r2SCAN run on AuAgCa₂P₂ [P6̄m2, #187] finished: principal EFG component V_zz at the Ca site = 0.01 ×10²¹ V/m², principal EFG component V_zz at the Ag site = 23.4 ×10²¹ V/m², Ag-site field-gradient asymmetry parameter = 0.00
r2SCAN run on RhLa₂CaSr [P4/mmm, #123] finished: principal EFG component V_zz at the Sr site = -0.90 ×10²¹ V/m², Sr-site field-gradient asymmetry parameter = 0.00, abs(C_Q) for Sr = 6.62 MHz, highest-frequency Sr NQR line = 1.10 MHz, principal EFG component V_zz at the Ca site = -5.89 ×10²¹ V/m², Ca-site field-gradient asymmetry parameter = 0.00
r2SCAN run on HfZr3BN3 [Pm-3m] finished: principal EFG component V_zz at the Hf site = 0.00 ×10²¹ V/m², principal EFG component V_zz at the Zr site = -9.39 ×10²¹ V/m², Zr-site field-gradient asymmetry parameter = 0.00, abs(C_Q) for Zr = 40.0 MHz, highest-frequency Zr NQR line = 12.0 MHz, principal EFG component V_zz at the B site = 0.00 ×10²¹ V/m²
r2SCAN run on ReP3 [Pnma] finished: principal EFG component V_zz at the Re site = 38.1 ×10²¹ V/m², Re-site field-gradient asymmetry parameter = 0.40, abs(C_Q) for Re = 1786 MHz, highest-frequency Re NQR line = 520 MHz
r2SCAN run on CrNa₃H₆ [R3̄, #148] finished: principal EFG component V_zz at the Cr site = -0.169 ×10²¹ V/m², Cr-site field-gradient asymmetry parameter = 0.00, abs(C_Q) for Cr = 0.613 MHz, highest-frequency Cr NQR line = 0.307 MHz, principal EFG component V_zz at the H site = 0.81 ×10²¹ V/m², H-site field-gradient asymmetry parameter = 0.11
r2SCAN run on Fe4CoRh [C2/m] finished: principal EFG component V_zz at the Co site = -0.56 ×10²¹ V/m², Co-site field-gradient asymmetry parameter = 0.59, abs(C_Q) for Co = 5.71 MHz, highest-frequency Co NQR line = 1.18 MHz, principal EFG component V_zz at the Rh site = 0.47 ×10²¹ V/m², Rh-site field-gradient asymmetry parameter = 0.21
r2SCAN+rVV10 run on C₆H₁₇GeN₃S₃ [P1̄, #2] finished: principal EFG component V_zz at the Ge site = 7.78 ×10²¹ V/m², Ge-site field-gradient asymmetry parameter = 0.78, abs(C_Q) for Ge = 36.9 MHz, highest-frequency Ge NQR line = 5.83 MHz
r2SCAN run on PtPd₃Sr₂As₄ [P4̄m2, #115] finished: principal EFG component V_zz at the Sr site = 0.54 ×10²¹ V/m², Sr-site field-gradient asymmetry parameter = 0.68, abs(C_Q) for Sr = 3.99 MHz, highest-frequency Sr NQR line = 0.640 MHz
r2SCAN+rVV10 run on GaPb₂NaI₆ [R3, #146] finished: principal EFG component V_zz at the Na site = 0.026 ×10²¹ V/m², Na-site field-gradient asymmetry parameter = 0.00, abs(C_Q) for Na = 0.065 MHz, highest-frequency Na NQR line = 0.032 MHz, principal EFG component V_zz at the Ga site = 0.059 ×10²¹ V/m², Ga-site field-gradient asymmetry parameter = 0.00
r2SCAN+rVV10 run on CdHg₂Te₂S [Cmc2₁, #36] finished: principal EFG component V_zz at the Cd site = -4.60 ×10²¹ V/m², Cd-site field-gradient asymmetry parameter = 0.73, principal EFG component V_zz at the Te site = -8.29 ×10²¹ V/m², Te-site field-gradient asymmetry parameter = 0.32, principal EFG component V_zz at the S site = 1.87 ×10²¹ V/m², S-site field-gradient asymmetry parameter = 0.96
r2SCAN+rVV10 run on SnMgAg₂Te₄ [I4̄, #82] finished: principal EFG component V_zz at the Te site = 44.2 ×10²¹ V/m², Te-site field-gradient asymmetry parameter = 0.08
r2SCAN run on W₂Y₄Si₃C₃ [C2/c, #15] finished: principal EFG component V_zz at the W site = 8.93 ×10²¹ V/m², W-site field-gradient asymmetry parameter = 0.82
r2SCAN run on AuZr₆Te₂ [P6̄2m, #189] finished: principal EFG component V_zz at the Te site = -1.58 ×10²¹ V/m², Te-site field-gradient asymmetry parameter = 0.00
r2SCAN run on Ni₆La₂B [R3̄m, #166] finished: principal EFG component V_zz at the La site = -6.55 ×10²¹ V/m², La-site field-gradient asymmetry parameter = 0.00, abs(C_Q) for La = 32.6 MHz, highest-frequency La NQR line = 6.99 MHz, principal EFG component V_zz at the Ni site = -3.92 ×10²¹ V/m², Ni-site field-gradient asymmetry parameter = 0.86
r2SCAN run on Ga₅Ta₂ [P4/mbm, #127] finished: principal EFG component V_zz at the Ta site = -27.4 ×10²¹ V/m², Ta-site field-gradient asymmetry parameter = 0.41, abs(C_Q) for Ta = 2097 MHz, highest-frequency Ta NQR line = 442 MHz
r2SCAN+U run on InFeMgO₄ [Imma, #74] finished: principal EFG component V_zz at the Mg site = 0.43 ×10²¹ V/m², Mg-site field-gradient asymmetry parameter = 0.65, abs(C_Q) for Mg = 2.07 MHz, highest-frequency Mg NQR line = 0.580 MHz, principal EFG component V_zz at the Fe site = -1.86 ×10²¹ V/m², Fe-site field-gradient asymmetry parameter = 0.82